{"compound": "oxygen-vacancy–hydrogen complex near the interface of an amorphous Hf₀.₅Zr₀.₅O₂ film on amorphous SiO₂", "system": "z = 1.2 Å into amorphous Hf₀.₅Zr₀.₅O₂, with z = 0 at interface 1", "method": "HISS", "remark": "one site in one model; a nearby site is lower; a lower state of another sort isn't counted; a lower structure may be missing; the passivant doesn't stay bonded at the defect; includes a wider rearrangement of the stack; not checked against measurements", "binding energy of H relative to a free H atom (positive if bound), Fermi level at the VBM of amorphous Hf₀.₅Zr₀.₅O₂ [eV]": 6.40, "H binding energy with EF at midgap of a-Hf₀.₅Zr₀.₅O₂ (free-atom reference, positive = bound) [eV]": 3.35}
{"compound": "P on Si's site with added H near the interface of nitrided SiO2 on the polar faces of 4H-SiC", "system": "0.7 Å from interface 1 into the 4H-SiC, Si-face (0001) 4H-SiC in contact with nitrided SiO₂", "method": "HSE06", "remark": "one site in one model; its depth differs with its charge; not checked against measurements", "binding energy with respect to atomic H (positive = exothermic binding), q = +1 → +1 [eV]": 1.23}
{"compound": "O on N's site with added H near the interface of Si3N4 on the polar faces of Al0.25Ga0.75N", "system": "within Al₀.₂₅Ga₀.₇₅N at 4.1 Å from interface 1, formed by Si₃N₄ and the metal-polar (0001) surface of Al₀.₂₅Ga₀.₇₅N", "method": "HISS", "remark": "one site in one model; the passivant doesn't stay bonded at the defect; not checked against measurements", "binding energy with respect to atomic H (positive = exothermic binding), q = 0 → 0 [eV]": 2.46, "Eb vs. free H atom (EF = Ec of Al₀.₂₅Ga₀.₇₅N, > 0 if bound) [eV]": 2.19}
{"compound": "oxygen-vacancy–hydrogen complex near the interface of an amorphous La₂O₃ film on amorphous SiO₂", "system": "z = 2.4 Å into amorphous La₂O₃, with z = 0 at interface 1", "method": "HSE06", "remark": "one site in one model; a lower structure may be missing; the passivant doesn't stay bonded at the defect; an unsure charge correction; its depth differs with its charge; not checked against measurements", "binding energy of H relative to a free H atom (positive if bound), Fermi level at the VBM of amorphous La₂O₃ [eV]": 5.85, "H binding energy with EF at midgap of a-La₂O₃ (free-atom reference, positive = bound) [eV]": 3.49}
{"compound": "O vacancy plus H close to the interface between Al₂SiO₅ and the (0001) face of GaN", "system": "1.1 Å into amorphous Al₂SiO₅ from interface 2 (N face, (0001̄), of GaN)", "method": "HISS", "remark": "one site in one model; not checked against measurements", "binding energy with respect to atomic H (positive = exothermic binding), q = +1 → +1 [eV]": 3.77, "Eb vs. free H atom (EF = Ec of GaN, > 0 if bound) [eV]": 1.91}
{"compound": "O vacancy–H complex near the amorphous Al₂O₃/bixbyite In₂O₃(001) interface", "system": "z = 0.0 Å into amorphous Al₂O₃, with z = 0 at interface 2", "method": "r²SCAN", "remark": "one site in one model; includes a wider rearrangement of the stack; a lower structure may be missing; the passivant doesn't stay bonded at the defect; its depth differs with its charge; not checked against measurements", "binding energy with respect to free atomic hydrogen for a Fermi level at the conduction-band edge of bixbyite-type In₂O₃ (positive means favourable) [eV]": 3.14}
{"compound": "As on Ga's site with added H near the interface of Al2O3 on cation-terminated In0.5Ga0.5As(001)", "system": "3.1 Å deep in In₀.₅Ga₀.₅As, from interface 1 at its cation-terminated top (001) face bordering Al₂O₃", "method": "HISS", "remark": "one site in one model; the defect moves or rebonds away from this site; its depth differs with its charge; not checked against measurements", "binding energy with respect to atomic H (positive = exothermic binding), q = 0 → 0 [eV]": 1.59}
{"compound": "N on O's site with added H near the interface of amorphous SiO2 on amorphous InGaZnO4", "system": "1.3 Å into the amorphous InGaZnO4 from interface 1", "method": "HSE06", "remark": "one site in one model; includes a wider rearrangement of the stack; the passivant doesn't stay bonded at the defect; its depth differs with its charge; not checked against measurements", "binding energy with respect to atomic H (positive = exothermic binding), q = +2 → +2 [eV]": 4.17}
{"compound": "an N dangling bond (backed by two Si) with added H near the interface of Si3N4 on the polar faces of GaN", "system": "4.6 Å into the amorphous Si3N4 from interface 2, the N face, (000-1), of GaN against Si3N4", "method": "HISS", "remark": "one site in one model; the defect moves or rebonds away from this site; a lower structure may be missing; a form with H as a separate proton is probably lower; not checked against measurements", "binding energy relative to an isolated H atom (positive if bound) with the Fermi level at the valence band maximum of GaN [eV]": 3.70}